{"formula": "Pt3CoHf2Si4", "sg": "Cm", "xc": "PBEsol", "average distance from Pt to its 4 nearest neighbors [angstrom]": 2.408}
{"formula": "Pd5Pt3Se8", "sg": "P1", "xc": "PBEsol", "average distance from Pt to its 4 nearest neighbors [angstrom]": 2.442}